Compound & Symmetry & System & Functional & Calculated minimum direct band gap [eV] \\
\hline
ThSe2Cl2 & C2/m & -1.5% biaxial strain in the (001) plane & DD-r2SCANH & 2.811 \\